Calculated properties

compound & case & functional & remark & result \\
\hline
amorphous InGaZnO$_4$ generated with a cooling rate of 270 K/ps & O atom (neighbours Ga at 1.85 Å (which has 4 O), In at 2.11 Å (5 O), In at 2.13 Å (5 O); 2.42 Å from the defect) at an O vacancy (charge +2; the missing O was bonded to 1 In, 1 Ga and 2 Zn; nearest metals Ga at 2.2 Å, In at 2.4 Å, Zn at 2.7 Å, Zn at 2.9 Å and Ga at 3.3 Å), 1 eV broadening, energy scale calibrated to ZnO's measured peak & r2SCAN with half a core hole & not checked against measurements; a learned potential made the glass & O K-edge XAS peak cross-section (1st of 3 peaks) 0.93 Mb; maximum cross-section σ$_{max}$ of O K-edge absorption peak 2 of 3 1.07 Mb; photoabsorption cross-section σ at the 3rd of 3 O K-edge peaks 0.40 Mb \\
a-In–Ga–Zn–O with cation ratio In:Ga:Zn = 4:1:1 & O atom (neighbours In at 2.07 Å (which has 6 O), In at 2.16 Å (6 O), In at 2.23 Å (6 O), In at 2.41 Å (6 O)), defect-free, quenched sample 7, 1 eV broadening, energy scale calibrated to ZnO's measured peak & LAK with a full core hole on r2SCAN geometries & not checked against measurements; a learned potential made the glass & O K-edge XAS peak cross-section (1st of 2 peaks) 0.86 Mb; maximum cross-section σ$_{max}$ of O K-edge absorption peak 2 of 2 0.85 Mb \\
amorphous In-Ga-Zn oxide (In:Ga:Zn = 1:2:1) & O atom (of a hydroxyl; neighbours Ga at 1.93 Å (which has 5 O), Ga at 1.93 Å (4 O); H at 0.970 Å; 0.97 Å from the defect) at interstitial H (charge +1; as a hydroxyl; nearest metals Ga at 2.5 Å, Ga at 2.5 Å, Zn at 2.9 Å, In at 3.0 Å and In at 4.0 Å), 1 eV broadening, energy scale calibrated to ZnO's measured peak & r2SCAN with a full core hole & not checked against measurements; a learned potential made the glass; includes a lasting rearrangement of the glass & O K-edge XAS peak cross-section (1st of 2 peaks) 1.43 Mb; maximum cross-section σ$_{max}$ of O K-edge absorption peak 2 of 2 1.42 Mb \\
amorphous In-Ga-Zn oxide (In:Ga:Zn = 2:1:3) & O atom (neighbours Zn at 1.93 Å (which has 5 O), Zn at 2.02 Å (4 O), Zn at 2.09 Å (5 O), In at 2.17 Å (6 O)), defect-free, quenched sample 4, 1 eV broadening, energy scale calibrated to ZnO's measured peak & r2SCAN with half a core hole & not checked against measurements; a learned potential made the glass & cross-section at the top of the only O K-edge NEXAFS peak 1.41 Mb \\
a-In–Ga–Zn–O with cation ratio In:Ga:Zn = 1:3:6 & O atom (neighbours Zn at 1.95 Å (which has 4 O), In at 2.11 Å (6 O), In at 2.13 Å (5 O)), defect-free, quenched sample 7, 1 eV broadening, energy scale calibrated to ZnO's measured peak & LAK with a full core hole on r2SCAN geometries & not checked against measurements; a learned potential made the glass & O K-edge XAS peak cross-section (1st of 3 peaks) 0.70 Mb; maximum cross-section σ$_{max}$ of O K-edge absorption peak 2 of 3 0.85 Mb; photoabsorption cross-section σ at the 3rd of 3 O K-edge peaks 0.40 Mb \\
a-In–Ga–Zn–O with cation ratio In:Ga:Zn = 1:3:2 & O atom (neighbours Ga at 1.84 Å (which has 4 O), Ga at 1.90 Å (5 O), In at 2.11 Å (5 O); 2.9 Å from the defect) at an O vacancy (charge +2; the missing O was bonded to 2 Ga and 1 Zn; nearest metals Ga at 1.9 Å, Zn at 2.6 Å, Ga at 2.6 Å, Ga at 3.3 Å and Zn at 3.4 Å), 1 eV broadening, energy scale calibrated to ZnO's measured peak & LAK with a full core hole on r2SCAN geometries & not checked against measurements; a learned potential made the glass & O K-edge XAS peak cross-section (1st of 5 peaks) 0.88 Mb; maximum cross-section σ$_{max}$ of O K-edge absorption peak 2 of 5 1.09 Mb; photoabsorption cross-section σ at the 3rd of 5 O K-edge peaks 0.56 Mb; O K-edge XAS peak cross-section (peak 4 of 5) 0.43 Mb; O K-edge XAS peak cross-section (peak 5 of 5) 0.41 Mb \\
a-GaZnO (Ga:Zn = 1:2) & O atom (neighbours Zn at 1.91 Å (which has 4 O), Zn at 1.96 Å (5 O), Zn at 1.99 Å (5 O), Zn at 2.00 Å (5 O)), defect-free, quenched sample 3, 1 eV broadening, energy scale calibrated to ZnO's measured peak & r2SCAN with a full core hole & not checked against measurements; a learned potential made the glass & O K-edge XAS peak cross-section (1st of 3 peaks) 1.21 Mb; maximum cross-section σ$_{max}$ of O K-edge absorption peak 2 of 3 0.55 Mb; photoabsorption cross-section σ at the 3rd of 3 O K-edge peaks 0.46 Mb \\
amorphous Ga-Zn oxide (Ga:Zn = 1:1) & O atom (of a hydroxyl; neighbours Ga at 1.87 Å (which has 4 O), Ga at 2.06 Å (5 O); H at 0.972 Å; 0.97 Å from the defect) at interstitial H (charge +1; as a hydroxyl; nearest metals Ga at 2.4 Å, Ga at 2.4 Å, Ga at 2.9 Å, Ga at 3.1 Å and Ga at 3.7 Å), 1 eV broadening, energy scale calibrated to ZnO's measured peak & LAK with a full core hole on r2SCAN geometries & not checked against measurements; a learned potential made the glass & O K-edge XAS peak cross-section (1st of 2 peaks) 1.61 Mb; maximum cross-section σ$_{max}$ of O K-edge absorption peak 2 of 2 0.54 Mb \\
amorphous In$_2$O$_3$ & O atom (of a hydroxyl; neighbours In at 2.22 Å (which has 5 O), In at 2.30 Å (6 O), In at 2.38 Å (6 O); H at 0.980 Å; 0.98 Å from the defect) at interstitial H (charge +1; as a hydroxyl; nearest metals In at 2.4 Å, In at 2.6 Å, In at 2.7 Å, In at 2.9 Å and In at 3.0 Å), 1 eV broadening, energy scale calibrated to ZnO's measured peak & r2SCAN with a full core hole & not checked against measurements; a learned potential made the glass & O K-edge XAS peak cross-section (1st of 2 peaks) 1.11 Mb; maximum cross-section σ$_{max}$ of O K-edge absorption peak 2 of 2 0.38 Mb \\
a-In–Ga–Zn–O with cation ratio In:Ga:Zn = 5:1:3 & O atom (neighbours Zn at 1.93 Å (which has 4 O), Zn at 1.97 Å (4 O), Zn at 1.98 Å (4 O), In at 2.40 Å (5 O); 3.06 Å from the defect) at an O vacancy (charge 0; the missing O was bonded to 3 In and 1 Zn; nearest metals Zn at 1.7 Å, In at 2.0 Å, In at 2.2 Å, In at 2.8 Å and Zn at 3.0 Å), 1 eV broadening, energy scale calibrated to ZnO's measured peak & r2SCAN with half a core hole & not checked against measurements; a learned potential made the glass; it may ionize in a larger cell & O K-edge XAS peak cross-section (1st of 4 peaks) 0.85 Mb; maximum cross-section σ$_{max}$ of O K-edge absorption peak 2 of 4 0.98 Mb; photoabsorption cross-section σ at the 3rd of 4 O K-edge peaks 0.75 Mb; O K-edge XAS peak cross-section (peak 4 of 4) 0.47 Mb \\
a-In–Ga–Zn–O with cation ratio In:Ga:Zn = 1:1:4 & mean spectrum of 48 random O atoms, defect-free, 1 eV broadening, energy scale calibrated to ZnO's measured peak & r2SCAN with half a core hole & not checked against measurements; a learned potential made the glass & cross-section at the top of the only O K-edge NEXAFS peak 1.06 Mb \\
amorphous In-Ga oxide (In:Ga = 1:5) & O atom (neighbours Ga at 1.83 Å (which has 4 O), Ga at 1.86 Å (4 O), In at 2.27 Å (5 O); 3.31 Å from the defect) at an O vacancy (charge 0; the missing O was bonded to 3 Ga; nearest metals Ga at 1.7 Å, Ga at 2.2 Å, Ga at 2.2 Å, Ga at 3.4 Å and Ga at 3.5 Å), 1 eV broadening, energy scale calibrated to ZnO's measured peak & LAK with a full core hole on r2SCAN geometries & not checked against measurements; a learned potential made the glass; includes a lasting rearrangement of the glass & O K-edge XAS peak cross-section (1st of 3 peaks) 1.14 Mb; maximum cross-section σ$_{max}$ of O K-edge absorption peak 2 of 3 0.71 Mb; photoabsorption cross-section σ at the 3rd of 3 O K-edge peaks 0.43 Mb \\
a-In–Ga–Zn–O with cation ratio In:Ga:Zn = 1:1:2 & O atom (neighbours Ga at 1.86 Å (which has 4 O), Zn at 1.95 Å (4 O), Zn at 1.97 Å (4 O), Zn at 2.00 Å (4 O)), defect-free, quenched sample 7, 1 eV broadening, energy scale calibrated to ZnO's measured peak & LAK with a full core hole on r2SCAN geometries & not checked against measurements; a learned potential made the glass & O K-edge XAS peak cross-section (1st of 3 peaks) 1.16 Mb; maximum cross-section σ$_{max}$ of O K-edge absorption peak 2 of 3 1.01 Mb; photoabsorption cross-section σ at the 3rd of 3 O K-edge peaks 0.51 Mb \\
amorphous In-Ga oxide (In:Ga = 1:2) & O atom (neighbours Ga at 1.77 Å (which has 4 O), In at 2.01 Å (5 O)), defect-free, quenched sample 4, 1 eV broadening, energy scale calibrated to ZnO's measured peak & LAK with a full core hole on r2SCAN geometries & not checked against measurements; a learned potential made the glass & O K-edge XAS peak cross-section (1st of 3 peaks) 0.75 Mb; maximum cross-section σ$_{max}$ of O K-edge absorption peak 2 of 3 0.84 Mb; photoabsorption cross-section σ at the 3rd of 3 O K-edge peaks 0.47 Mb \\
a-GaZnO (Ga:Zn = 2:1) & O atom (neighbours Ga at 1.87 Å (which has 4 O), Ga at 1.89 Å (4 O), Zn at 1.99 Å (4 O)), defect-free, quenched sample 8, 1 eV broadening, energy scale calibrated to ZnO's measured peak & r2SCAN with a full core hole & not checked against measurements; a learned potential made the glass & O K-edge XAS peak cross-section (1st of 2 peaks) 1.37 Mb; maximum cross-section σ$_{max}$ of O K-edge absorption peak 2 of 2 0.57 Mb \\
a-GaZnO (Ga:Zn = 5:1) & O atom (neighbours Ga at 1.83 Å (which has 4 O), Zn at 1.91 Å (4 O), Ga at 1.91 Å (5 O)), defect-free, quenched sample 3, 1 eV broadening, energy scale calibrated to ZnO's measured peak & r2SCAN with half a core hole & not checked against measurements; a learned potential made the glass & O K-edge XAS peak cross-section (1st of 4 peaks) 1.06 Mb; maximum cross-section σ$_{max}$ of O K-edge absorption peak 2 of 4 0.78 Mb; photoabsorption cross-section σ at the 3rd of 4 O K-edge peaks 0.71 Mb; O K-edge XAS peak cross-section (peak 4 of 4) 0.62 Mb \\